First-principles data

| formula | symmetry | system | method | remark | result |
|---|---|---|---|---|---|
| isolated Co atom dissolved in a-SiOₓ of composition x = 1.75 | - | q = 0, mean over supercells | PBEsol on r²SCAN geometries | not checked against measurements; the glass is a bond-switching model; an electronic state is unsure | E$_m$ (10 Å, from lowest-energy site) 1.77 eV |
| supported Al_3 cluster on W(110) with a half-monolayer (2×1) adlayer of O in 3-fold hollows | - | lowest-energy configuration found, surface reaction allowed | RPBE | the same calculation in r2SCAN+rVV10 missed its lab check; it reacts with the surface, and a lower structure may well be missing | E$_b$/n relative to isolated adatoms (positive = attractive) 0.85 eV; formation energy per metal atom (reference: bulk metal) -0.37 eV; E$_b$ = (E$_{slab}$ + n E$_{atom}$ − E$_{cluster}$/slab)/n 3.53 eV |
| AbbA BccB-stacked GaSe-type Ga$_2$SeTe bilayer, upper layer Se-Ga-Ga-Te and lower layer Te-Ga-Ga-Se from the bottom | - | anion positions in capital letters, lowest atomic plane first | r²SCAN+rVV10 | not checked against measurements | vdW gap d$_{vdW}$ (atomic plane to atomic plane) 3.230 angstrom; potential step ΔV (upper minus lower vacuum) -9.7 mV; interlayer shear frequency ω$_S$ in the rigid-layer model 13.2 cm^-1; rigid-layer compressional mode frequency 22.9 cm^-1; ⟨φ⟩_top − ⟨φ⟩_bottom (layer averages of the electrostatic potential at the atoms) -11.3 mV; electron transfer between the layers (positive when the upper layer gains electrons) 0.62 ×10¹² cm⁻² |
| anatase TiO$_2$ | I4$_1$/amd | titanium-site cobalt, charge +1, spin 1, about Cs symmetry, nucleus: Ti with 6 O at 1.93 to 1.97 Å, 3.72 Å from the atom with the most spin | HSE06 | a lower, rearranged state exists | atomic spin population (Voronoi partitioning) 0.003 electrons; integrated p spin density inside the atomic PAW sphere 0.001 electrons; d-projected spin magnetization within the atom's PAW sphere 0.002 electrons |